NiTi2 (Fm-3m) was studied in DFT-PBEsol, where its electronic DOS in a window of about ±0.2 eV centered on the Fermi energy equals 1.767 states/eV per atom.
Au₄InGa (#5) (same cell size and shape as Au₄InSn) was studied in DFT-PBEsol, where its electronic DOS in a window of about ±0.2 eV centered on the Fermi energy equals 0.368 states/eV per atom.
Within DFT-PBEsol, Pd₃Ni₃GeSi₂ (#174) ((0001)-plane biaxial strain: +1%) is found to have an electronic DOS in a window of about ±0.2 eV centered on the Fermi energy of 0.267 states/eV per atom.
CrNbCSi (#160) (under an applied pressure of 1.5 GPa) was studied in DFT-PBEsol, where its electronic DOS in a window of about ±0.2 eV centered on the Fermi energy equals 0.928 states/eV per atom, its average electron speed at the Fermi level equals 2.624 10⁵ m/s, its electron spin polarization in an energy window around EF equals -9.41 % and its largest atomic spin magnetic moment equals 0.265 Bohr magnetons.
Ca₂RuSnO₆ (#87) was studied in DFT-PBEsol, where its electronic DOS in a window of about ±0.2 eV centered on the Fermi energy equals 0.504 states/eV per atom, its electron spin polarization in an energy window around EF equals -99.78 % and its largest atomic spin magnetic moment equals 1.395 Bohr magnetons.
WNi₂ (#139) was studied in DFT-PBE, where its electronic DOS in a window of about ±0.2 eV centered on the Fermi energy equals 0.646 states/eV per atom and its average electron speed at the Fermi level equals 1.743 10⁵ m/s.
AgIn₂Ge₂ (#141) was studied in rSCAN (remark: doubtful), where its electronic DOS in a window of about ±0.2 eV centered on the Fermi energy equals 0.387 states/eV per atom.
Within r²SCAN+rVV10, In₄Sb₃As (#156) is found to have an electronic DOS in a window of about ±0.2 eV centered on the Fermi energy of 0.023 states/eV per atom.
LaMnCrGe2 (I-4m2) was studied in DFT (LDA) (remark: not the ground state), where its electronic DOS in a window of about ±0.2 eV centered on the Fermi energy equals 1.200 states/eV per atom, its electron spin polarization in an energy window around EF equals 7.18 % and its largest atomic spin magnetic moment equals 3.190 Bohr magnetons.
IrPtSi₂ (#25) was studied in DFT-PBE, where its electronic DOS in a window of about ±0.2 eV centered on the Fermi energy equals 0.369 states/eV per atom and its average electron speed at the Fermi level equals 5.149 10⁵ m/s.
Ag₃As (trisilver arsenide) (#25) ((001)-plane biaxial strain: +2%) was studied in optB86b-vdW, where its electronic DOS in a window of about ±0.2 eV centered on the Fermi energy equals 0.311 states/eV per atom, its average electron speed at the Fermi level equals 7.210 10⁵ m/s, its ΔE vs. the undeformed cell equals 4.254 meV atom⁻¹ and its direction-averaged in-plane stress σip (positive for tension) equals 1.834 GPa.
SmCo₂Al₃ (#191) ((0001)-plane biaxial strain: +1%) was studied in DFT-r2SCAN (remark: doubtful), where its electronic DOS in a window of about ±0.2 eV centered on the Fermi energy equals 1.037 states/eV per atom and its electron spin polarization in an energy window around EF equals 21.54 %.
Within MS2, V2O5 (I4/mmm) (at 10 GPa) is found to have an electronic DOS in a window of about ±0.2 eV centered on the Fermi energy of 0.228 states/eV per atom.
Within DFT-PBE, FeNi3 (Cmmm) is found to have an electronic DOS in a window of about ±0.2 eV centered on the Fermi energy of 1.023 states/eV per atom, an average electron speed at the Fermi level of 2.840 10⁵ m/s, an electron spin polarization in an energy window around EF of -68.54 % and a largest atomic spin magnetic moment of 2.677 Bohr magnetons. When FeNi3 (Cu3Au type (L1_2), Pm-3m) is measured, the ordered moment is 2.97 μB (for Fe, 298 K, neutron diffraction and magnetization).
Pt₃Zn₃AlSn (#38) was studied in DFT-PBEsol, where its electronic DOS in a window of about ±0.2 eV centered on the Fermi energy equals 0.304 states/eV per atom.
Within DFT-PBEsol, LiPd2Si (Fm-3m) is found to have an electronic DOS in a window of about ±0.2 eV centered on the Fermi energy of 0.417 states/eV per atom, an average electron speed at the Fermi level of 7.660 10⁵ m/s, an isotropic shear modulus μ (Hill approximation) of 46.96 GPa, a Young's modulus E in the Hill approximation of 128.2 GPa, a c11 of 185.4 GPa and a c12 of 145.7 GPa.
Ba2FeTaO6 (P4/mmm) was studied in LDA+U (remark: not the ground state), where its electronic DOS in a window of about ±0.2 eV centered on the Fermi energy equals 0.037 states/eV per atom, its electron spin polarization in an energy window around EF equals 3.55 % and its largest atomic spin magnetic moment equals 4.162 Bohr magnetons.
Within WC, beta-Nb2N (P-31m) (-2.4% biaxial strain in the (0001) plane) (remark: doubtful: the k-mesh, or the interpolation on it, may be too coarse) is found to have an electronic DOS in a window of about ±0.2 eV centered on the Fermi energy of 0.365 states/eV per atom.
Co₂NiGe₆ (#164) was studied in DFT-PBEsol (remark: doubtful), where its electronic DOS in a window of about ±0.2 eV centered on the Fermi energy equals 0.281 states/eV per atom.
TiYO3 (P3m1) was studied in revPBE, where its electronic DOS in a window of about ±0.2 eV centered on the Fermi energy equals 0.373 states/eV per atom, its electron spin polarization in an energy window around EF equals 95.06 % and its largest atomic spin magnetic moment equals 0.805 Bohr magnetons. In the lab, TiYO3 (Pnma) shows an ordered moment of 0.77 μB (powder, for Ti, low temperature, neutron diffraction).
Within DFT-PBE, V₃Co (#223) (same cell size and shape as V₃Rh) (remark: doubtful) is found to have an electronic DOS in a window of about ±0.2 eV centered on the Fermi energy of 0.861 states/eV per atom.
Within DFT-PBE, ZrWMo₂N₄ (#164) is found to have an electronic DOS in a window of about ±0.2 eV centered on the Fermi energy of 0.377 states/eV per atom.
MoCo₂B₄ (#71) was studied in DFT (LDA), where its electronic DOS in a window of about ±0.2 eV centered on the Fermi energy equals 0.275 states/eV per atom.
ZrSnSe4 (P2/m) (+3% biaxial strain in the (100) plane) was studied in DFT-PBE (remark: doubtful: the k-mesh, or the interpolation on it, may be too coarse), where its electronic DOS in a window of about ±0.2 eV centered on the Fermi energy equals 0.231 states/eV per atom.
Within AM05, La₂CoZrO₆ (#123) is found to have an electronic DOS in a window of about ±0.2 eV centered on the Fermi energy of 0.177 states/eV per atom, an electron spin polarization in an energy window around EF of -20.84 % and a largest atomic spin magnetic moment of 0.423 Bohr magnetons.
Within DFT-PBEsol, WMo (#38) (uniaxial strain ∥ [010]: -1.5%) is found to have an electronic DOS in a window of about ±0.2 eV centered on the Fermi energy of 0.551 states/eV per atom, a ΔE vs. the undeformed cell of 4.764 meV atom⁻¹ and a uniaxial stress (tension positive) of -6.324 GPa.
Within DFT-PBEsol, ZrSi₂C₂Sn (#44) (same cell size and shape as GeSi₂C₂Sn) is found to have an electronic DOS in a window of about ±0.2 eV centered on the Fermi energy of 0.590 states/eV per atom.
SrNb₂C₂ (#10) ((010)-plane biaxial strain: +1%) was studied in BLYP, where its electronic DOS in a window of about ±0.2 eV centered on the Fermi energy equals 0.570 states/eV per atom, its ΔE vs. the undeformed cell equals 3.060 meV atom⁻¹ and its direction-averaged in-plane stress σip (positive for tension) equals 2.530 GPa.
Within DFT-r2SCAN, TiTaO₄ (#115) (under an applied pressure of 12 GPa) is found to have an electronic DOS in a window of about ±0.2 eV centered on the Fermi energy of 0.447 states/eV per atom, an electron spin polarization in an energy window around EF of 80.09 % and a largest atomic spin magnetic moment of 0.607 Bohr magnetons.
Within DFT-PBE, HfNbO₄ (#115) is found to have an electronic DOS in a window of about ±0.2 eV centered on the Fermi energy of 0.657 states/eV per atom.
Within AM05, TaNi₃Cu₃Ga (#47) (under an applied pressure of 12 GPa) is found to have an electronic DOS in a window of about ±0.2 eV centered on the Fermi energy of 0.898 states/eV per atom.
Within DFT-r2SCAN, Hf4CN3 (Cmmm) is found to have an electronic DOS in a window of about ±0.2 eV centered on the Fermi energy of 0.262 states/eV per atom.